According to r2SCAN meta-GGA, YIn$_5$N$_6$ (space group P31m) has a bulk modulus of 135 GPa.